We ran scalar-relativistic r²SCAN on a free pair of neutral silicon and molybdenum atoms (lowest state found, a positive value means Mo is the positive end of the dipole) and found that its dipole at 1.1 Å internuclear separation is 2.08 D, its dipole at 1.2 Å internuclear separation is 2.18 D, its dipole at 1.3 Å internuclear separation is -1.45 D, its dipole at 1.4 Å internuclear separation is -0.65 D, its dipole at 1.5 Å internuclear separation is -0.05 D and its dipole at 1.6 Å internuclear separation is 0.43 D.
We ran ωB97M-V without VV10//ωB97X-D3(BJ) on gaseous TiF4(SMe2) (name: (dimethyl sulfide)tetrafluorotitanium) and found that its permanent electric dipole moment is 4.82 D.
When gaseous AlF3(NHMe2) (name: (dimethylamine)trifluoroaluminium) is calculated with ωB97M-V without VV10//ωB97X-D3(BJ), the permanent electric dipole moment is 6.43 D.
We ran PBE0-D3(BJ) on gaseous Ti(OtBu)4 and found that its total dipole moment is 1.62 D, its HOMO eigenvalue is -7.27 eV, its computed frontier orbital energy gap is 6.83 eV, its ZPE correction to the electronic energy is 1320.4 kJ/mol, its molar entropy under standard conditions of pressure, 298 K is 778 J/(mol K) and its strongest IR band position (harmonic) is 1215 1/cm.
We ran ωB97M-V without VV10//ωB97X-D3(BJ) on gaseous S2F2 (name: disulfur difluoride) and found that its permanent electric dipole moment is 1.45 D.
We ran ωB97M-V without VV10//ωB97X-D3(BJ) on gaseous WOCl (name: chlorooxotungsten) and found that its permanent electric dipole moment is 1.59 D.
When an isolated pair of neutral Co and Tc atoms (lowest electronic state found, positive if the Tc end is positive) is calculated with scalar-relativistic r²SCAN, the dipole at 0.6 Å internuclear separation is 1.80 D, the dipole at 0.7 Å internuclear separation is 1.87 D, the dipole at 0.8 Å internuclear separation is 1.90 D, the dipole at 0.9 Å internuclear separation is 1.69 D, the dipole at 1 Å internuclear separation is 1.69 D and the dipole at 1.1 Å internuclear separation is 1.53 D.
When gaseous W(Si(OSiH3)3)F5 is calculated with ωB97X-D3(BJ), the magnitude of the dipole moment is 1.45 D.
We ran ωB97M-V without VV10//ωB97X-D3(BJ) on gaseous MoO(OEt) (name: ethoxooxomolybdenum) and found that its permanent electric dipole moment is 2.93 D.
We ran ωB97M-V without VV10//ωB97X-D3(BJ) on gaseous Mo(EtCp)(CO)(NO) (name: carbonyl(ethylcyclopentadienyl)(nitrosyl)molybdenum) and found that its permanent electric dipole moment is 3.94 D.
We ran ωB97M-V without VV10//ωB97X-D3(BJ) on gaseous SnMe3 (name: trimethyltin) and found that its permanent electric dipole moment is 0.24 D.
We ran ωB97M-V without VV10//ωB97X-D3(BJ) on gaseous CoEt(CO)3 (name: tricarbonyl(ethyl)cobalt) and found that its permanent electric dipole moment is 2.28 D.
We ran ωB97X-D3(BJ) on gaseous In(CH3)3 and found that its magnitude of the dipole moment is 0.01 D.
We ran PBE0-D3(BJ) on gaseous Ru(C6H6)(C4H6) (C4H6: butadiene) and found that its total dipole moment is 2.10 D, its HOMO eigenvalue is -5.40 eV, its computed frontier orbital energy gap is 5.15 eV, its ZPE correction to the electronic energy is 501.7 kJ/mol, its molar entropy under standard conditions of pressure, 298 K is 399 J/(mol K) and its strongest IR band position (harmonic) is 3121 1/cm.
We ran ωB97X-D3(BJ) on gaseous Ti(SiCl2I)I3 (remark: a species has a lower, rearranged form) and found that its magnitude of the dipole moment is 2.03 D.
We ran ωB97M-V without VV10//ωB97X-D3(BJ) on gaseous ZrCl3(dmp) (name: trichloro(3-dimethylaminopropyl)zirconium) and found that its permanent electric dipole moment is 6.27 D.
We ran ωB97X-D3(BJ) on gaseous Ir(SiH3)(CO)2 and found that its magnitude of the dipole moment is 1.93 D.
When gaseous InHI2 is calculated with PBE0-D3(BJ), the total dipole moment is 1.57 D, the HOMO eigenvalue is -7.65 eV, the computed frontier orbital energy gap is 5.49 eV, the ZPE correction to the electronic energy is 18.8 kJ/mol, the molar entropy under standard conditions of pressure, 298 K is 347 J/(mol K) and the strongest IR band position (harmonic) is 465 1/cm.
When gaseous WO(CH3)F3 is calculated with ωB97X-D3(BJ), the magnitude of the dipole moment is 2.04 D.
When gaseous CuCl(thf) (name: chloro(tetrahydrofuran)copper) is calculated with ωB97M-V without VV10//ωB97X-D3(BJ), the permanent electric dipole moment is 9.67 D.
When a free pair of neutral boron and gallium atoms (lowest state found, a positive value means Ga is the positive end of the dipole) is calculated with scalar-relativistic r²SCAN, the dipole at 0.1 Å internuclear separation is -0.69 D, the dipole at 0.125 Å internuclear separation is -0.33 D, the dipole at 0.15 Å internuclear separation is -0.13 D, the dipole at 0.2 Å internuclear separation is -0.17 D, the dipole at 0.25 Å internuclear separation is -0.42 D and the dipole at 0.3 Å internuclear separation is -0.71 D.
When a free pair of neutral barium and lead atoms (lowest state found, a positive value means Pb is the positive end of the dipole) is calculated with scalar-relativistic r²SCAN, the dipole at 0.4 Å internuclear separation is -4.62 D, the dipole at 0.45 Å internuclear separation is -5.40 D, the dipole at 0.5 Å internuclear separation is -4.42 D, the dipole at 0.6 Å internuclear separation is -1.67 D, the dipole at 0.7 Å internuclear separation is -0.34 D and the dipole at 0.8 Å internuclear separation is 0.89 D.
We ran scalar-relativistic r²SCAN on a free pair of neutral helium and antimony atoms (lowest state found, a positive value means Sb is the positive end of the dipole) and found that its dipole at 0.8 Å internuclear separation is -1.91 D, its dipole at 0.9 Å internuclear separation is -1.83 D, its dipole at 1 Å internuclear separation is -1.71 D, its dipole at 1.1 Å internuclear separation is -1.60 D, its dipole at 1.2 Å internuclear separation is -1.48 D and its dipole at 1.3 Å internuclear separation is -1.37 D.
When gaseous ZnH(hmds) (hmds: bis(trimethylsilyl)amido) is calculated with PBE0-D3(BJ), the total dipole moment is 0.10 D, the HOMO eigenvalue is -6.78 eV, the computed frontier orbital energy gap is 6.44 eV, the ZPE correction to the electronic energy is 616.8 kJ/mol, the molar entropy under standard conditions of pressure, 298 K is 556 J/(mol K) and the strongest IR band position (harmonic) is 1003 1/cm.
When gaseous SnF4(PH3) is calculated with PBE0-D3(BJ), the total dipole moment is 6.33 D, the HOMO eigenvalue is -9.66 eV, the computed frontier orbital energy gap is 7.24 eV, the ZPE correction to the electronic energy is 91.5 kJ/mol, the molar entropy under standard conditions of pressure, 298 K is 406 J/(mol K) and the strongest IR band position (harmonic) is 641 1/cm.
When gaseous AlH(SiH3)(CH3) is calculated with ωB97X-D3(BJ), the magnitude of the dipole moment is 1.15 D.
When gaseous HfCl4(PMe3) (name: tetrachloro(trimethylphosphine)hafnium) is calculated with ωB97M-V without VV10//ωB97X-D3(BJ), the permanent electric dipole moment is 6.50 D.
When gaseous GaMe3(NMe3) is calculated with PBE0-D3(BJ), the total dipole moment is 4.01 D, the HOMO eigenvalue is -6.73 eV, the computed frontier orbital energy gap is 6.34 eV, the ZPE correction to the electronic energy is 605.5 kJ/mol, the molar entropy under standard conditions of pressure, 298 K is 474 J/(mol K) and the strongest IR band position (harmonic) is 3018 1/cm.
We ran ωB97X-D3(BJ) on gaseous Rh(C2H4)2Cp and found that its magnitude of the dipole moment is 0.59 D.
We ran rev-vdW-DF2 on gaseous Co(C13H14) (C13H14 has SMILES c1c[cH-]c(CCCc2ccc[cH-]2)c1) (from the crystal with space group Pc, 2 formula units per primitive cell) and found that its dipole moment magnitude is 0.76 D and its mean r(Co–C) is 2.085 Å.
We ran scalar-relativistic r²SCAN on a free pair of neutral nitrogen and bromine atoms (lowest state found, a positive value means Br is the positive end of the dipole) and found that its dipole at 0.125 Å internuclear separation is 0.51 D, its dipole at 0.15 Å internuclear separation is 0.31 D, its dipole at 0.2 Å internuclear separation is -4.73 D, its dipole at 0.25 Å internuclear separation is -3.90 D, its dipole at 0.3 Å internuclear separation is -0.32 D and its dipole at 0.35 Å internuclear separation is 0.21 D.
When gaseous Mg(OH) (name: hydroxomagnesium) is calculated with ωB97M-V without VV10//ωB97X-D3(BJ), the permanent electric dipole moment is 1.49 D.